According to HSE06 on r2SCAN geometries, an In atom (bonded to 6 O at 2.07 to 2.30 Å) in amorphous In-Zn-O with In:Zn = 2:1 (sample 6, generated by quenching, no defect introduced) (remark: such values missed their lab check, which had only other elements; a learned potential made the glass; the sign means little, as η is near 1) has a ¹¹⁵In NQCC (C_Q) of 151 MHz.
According to HSE06 on r2SCAN geometries, an In atom (bonded to 7 O at 2.08 to 2.64 Å) in amorphous In-Ga-O with In:Ga = 3:1 (sample 8, generated by quenching, no defect introduced) (remark: such values missed their lab check, which had only other elements; a learned potential made the glass) has a ¹¹⁵In NQCC (C_Q) of -142 MHz.
According to HSE06 on r2SCAN geometries, an In atom (bonded to 5 O; 3.73 Å from the defect) at two interstitial H from a split H2 (charge 0; as one H on metal and a hydroxyl; the metals nearest to either H are In at 1.8 Å, Zn at 2.3 Å, In at 2.6 Å, In at 2.8 Å and In at 3.2 Å) in amorphous In-Zn oxide (In:Zn = 5:1) (remark: such values missed their lab check, which had only other elements; a learned potential made the glass) has a ¹¹⁵In NQCC (C_Q) of 258 MHz.
At the HSE06 on r2SCAN geometries level, an In atom (bonded to 5 O; 3.64 Å from the defect) at an O vacancy (charge +2; the missing O was bonded to 2 In and 1 Ga; nearest metals Ga at 2.1 Å, In at 2.3 Å, In at 2.4 Å, In at 3.4 Å and In at 3.6 Å) in amorphous In-Ga-O with In:Ga = 2:1 (remark: such values missed their lab check, which had only other elements; a learned potential made the glass) shows a ¹¹⁵In NQCC (C_Q) of -285 MHz.
According to r²SCAN, an In atom (bonded to 6 O; to 5 O without the defect; 2.51 Å from the defect) at interstitial H (charge -1; as a hydroxyl; nearest metals In at 2.4 Å, Ga at 2.5 Å, In at 2.5 Å, In at 2.6 Å and Zn at 2.7 Å) in amorphous In-Ga-Zn oxide (In:Ga:Zn = 4:1:1) (remark: such values missed their lab check, which had only other elements; a learned potential made the glass; it may ionize in a larger cell; metals trap two of the electrons, and in HSE06 such forms are almost never as stable as charge +1; includes a lasting rearrangement of the glass) has a ¹¹⁵In NQCC (C_Q) of -260 MHz and a quadrupole asymmetry parameter η of 0.40.
According to HSE06 on r2SCAN geometries, an In atom (bonded to 5 O at 2.08 to 2.22 Å) in amorphous In-Ga-Zn oxide (In:Ga:Zn = 3:1:1) (defect-free, quenched sample 5) (remark: such values missed their lab check, which had only other elements; a learned potential made the glass) has a ¹¹⁵In NQCC (C_Q) of 386 MHz.
According to HSE06 on r2SCAN geometries, an In atom (bonded to 6 O at 2.06 to 2.22 Å) in amorphous In-Zn-O with In:Zn = 1:2 (sample 5, generated by quenching, no defect introduced) (remark: such values missed their lab check, which had only other elements; a learned potential made the glass) has a ¹¹⁵In NQCC (C_Q) of -168 MHz.
At the r²SCAN level, an In atom (bonded to 5 O; 3.66 Å from the defect) at an O vacancy holding one H (charge +1; as H on metal; the missing O was bonded to 2 In and 2 Ga; nearest metals Ga at 1.9 Å, Ga at 2.4 Å, In at 2.4 Å, In at 2.8 Å and In at 3.4 Å) in a-In–Ga–Zn–O with cation ratio In:Ga:Zn = 2:3:1 (remark: such values missed their lab check, which had only other elements; a learned potential made the glass) shows a ¹¹⁵In NQCC (C_Q) of 196 MHz and a quadrupole asymmetry parameter η of 0.77.